[HSE06] strontium vanadium oxide SrVO₃ [P2₁/m], (010) facet, 7.9 Å thick film: ⟨d_NN⟩ = 1.898 Å, distance between the top and bottom atomic planes of the slab = 6.210 Å, smallest interatomic separation = 1.709 Å
[HSE06] ruthenium cobalt nickel germanide Ru₂CoNiGe₄ [Cm], (010) facet, 9.3 Å thick film: calculated electronic band gap = 0.00 eV
[r2SCAN] B20 PtAl, Si substituting for Pt, 6.25% Si doping: a = 4.892 Å, average distance from the dopant site to its 7 nearest neighbors = 2.714 Å, lattice volume change on a per-atom basis = 0.812 %
[r2SCAN+rVV10] chromium iron gallium nitride Cr₂FeGaN [P4/mmm], neutral Cr-on-Fe antisite, 30-atom supercell (remark: doubtful: the cells may differ in a second way, such as a distortion that only some of them made, so their differences needn't come from the stated change): density of states N(E) averaged over approximately E_F ± 0.4 eV = 0.695 states/eV per atom, degree of spin polarisation around E_F = 2.82 %
[PBEsol] Al₂B₄PAs₅ [Cm], Si substituting for As (site 3 of 5), on 1 of 15 sublattice sites: substitution energy E_sub = 0.30 eV
[LDA] Ca2AsH [P4/nmm], (100) surface, 8.7 Å film: calculated minimum direct band gap = 1.430 eV
[PBEsol] Pd-Fe-Pt compound PdFePt₅ [Cm]: total magnetic moment per atom = 0.63 μB per atom
[r2SCAN] ytterbium dirhodium disilicide (YbRh₂Si₂) [I4/mmm], neutral missing Si atom, 25-site supercell, all Δμ = 0 relative to the elemental phases: defect formation enthalpy ΔH_f = 3.46 eV
[PBEsol] trinickel phosphide (Ni₃P) [Cmcm], (001) facet, 6.6 Å thick film: work function Φ = 4.08 eV
[r2SCAN] cobalt aluminum chloride CoAlCl₆, Zn substituting for Co in a sheet, on 1 of 4 sublattice sites: work function Φ = 7.85 eV
[HSE06] indium gallium sulfide InGaS₂ [P2₁/m], (010) facet, 5.5 Å thick film: calculated electronic band gap = 2.35 eV
[r2SCAN+rVV10] inverse Heusler Fe₂CoGe, Be substituting for Co, on 1 of 8 sublattice sites (remark: doubtful): net spin magnetisation per cell = 45.15 μB
[r2SCAN+D3(BJ)] oxovanadium(V) phosphate (VPO₅) [P4/nmm], nanosheet, layer number N = 1: directionally averaged hole effective mass (harmonic mean) = 1.642 m0
[HSE06] Ba₂SH₂ [P-3m1]: calculated electronic band gap = 3.01 eV
[rVV10] UPt3 [P63/mmc]: total magnetic moment per atom = 0.42 μB per atom
[r2SCAN] Ba-Ca-Mg compound Ba₃CaMg [Cmcm]: enthalpy of formation = 0.04 eV per atom
[LDA] Ti-Cu-Ga compound TiCu₂Ga [Fm-3m], (110) facet, 8.4 Å thick film (remark: doubtful: it includes the strain energy of another functional's geometry): surface energy per unit area = 1.99 J/m^2
[HISS+SOC] Ag₂CdGeSe₂Te₂ [Fmm2], (110) facet, 6.1 Å thick film: E_vac − E_CBM = 4.07 eV
[HSE06] GeSe2 [I-42d], Ti substituting for Ge, 1 in 16: calculated largest E_g near the Fermi energy = 1.974 eV, calculated energy separation between the highest filled and lowest empty states = 1.974 eV [experiment: undoped GeSe2 (amorphous): optical gap = 2.24 eV (298 K, approximate)]
[revM11] calcium scandium oxide (CaSc₂O₄) [I4₁/amd]: calculated largest E_g near the Fermi energy = 11.50 eV, calculated energy separation between the highest filled and lowest empty states = 11.50 eV
[r2SCAN] In5Al [Cmmm], neutral H interstitial, 36-atom cell: density of states N(E) averaged over approximately E_F ± 0.4 eV = 0.415 states/eV per atom
[PBEsol+DMFT] hafnium iron germanide HfFeGe [I4/mmm], (001) facet, 13.1 Å thick film: maximum dynamically screened moment of a d shell in the paramagnetic state = 1.640 μB, largest instantaneous d-shell magnetic moment = 2.251 μB
[PBEsol] molybdenum boride Mo₃B₂ [P4/mbm], Ge substituting for Mo (6-fold site), 8.33% Ge doping: density of states N(E) averaged over approximately E_F ± 0.4 eV = 0.501 states/eV per atom
[HSE06] strontium lanthanum oxide Sr₂La₂O₅ [Cmce]: enthalpy of formation = -3.11 eV per atom
[r2SCAN] InAl₃P₂Sb₂ [C2]: polycrystalline transverse sound velocity = 3.048 km s⁻¹, θ_D from the mean sound velocity = 341.6 K
[r2SCAN-L] Ni-Cu-Sn compound Ni₂CuSn [P4/mmm]: density of states N(E) averaged over approximately E_F ± 0.4 eV = 0.511 states/eV per atom
[HSE06] calcium copper germanide CaCu₂Ge [P6₃/mmc], neutral B interstitial, 32-site supercell, all Δμ = 0 relative to the elemental phases (remark: doubtful: it includes the strain energy of another functional's geometry): defect formation enthalpy ΔH_f = 1.70 eV
[PBEsol] orthogersdorffite (nickel arsenide sulfide), (010) facet, 11.2 Å thick film: density of states N(E) averaged over approximately E_F ± 0.2 eV = 0.543 states/eV per atom
[HISS] BaMg2P2O8 [P-3], (10-11) surface, 12.0 Å film: calculated electronic band gap = 6.81 eV
[r2SCAN] Na₃CrSiCO₇ [P2₁/m]: enthalpy of formation = -2.28 eV per atom
[HSE06] SrCa2In2As4 [C2/m]: calculated electronic band gap = 1.04 eV
[r2SCAN0] tetragonal double perovskite Cs₂AgAuCl₆, F substituting for Cl (next to 1 Ag), on 1 of 24 sublattice sites: calculated energy separation between the highest filled and lowest empty states = 2.259 eV